Calculated properties

Crystal, Symmetry, Case, Theory, Remark, Isotropic component of the ¹⁷⁷Hf hyperfine tensor [MHz], Dipolar ¹⁷⁷Hf hyperfine coupling constant T (A∥ = a_iso + 2T) [MHz]
monoclinic HfO2, #14, "complex of interstitial nitrogen and a tin-for-hafnium substitution, charge +2, spin 1/2, about C1 symmetry, nucleus: Hf with 7 O at 2.02 to 2.24 Å and 1 N at 2.60 Å, 2.6 Å from the atom with the most spin", DD-PBE0 on HSE06 geometries, the isotropic part lacks core polarization, 9.55, 0.77